Simulation summary

1. indium sesquioxide [No. 43]: PBE bulk modulus B_0 119 GPa [experimental value: In2O3 (cubic, Ia-3): bulk modulus 194.24 GPa]
2. ReMoS3Te [No. 156], -1% (0001) biaxial strain: PBE+D3(BJ) lattice strain Δd/d_0 of the (0001) planes 0.563 %